First-principles data

Compound & Case & Functional & Length of the new Si-Si bond in the product (shortest of 3) [Å] & Length of the new Si-Si bond in the product (longest of 3) [Å] & Si-H distance of the bond formed in the reaction, in the product geometry [Å] \\
\hline
bare Si(100), with buckled dimers (p(2×2)) & reaction Si3H8 → Si2H5* + SiH3*, 1.18 nm² cell & r2SCAN+rVV10 & 2.31 & 2.34 & 1.62 \\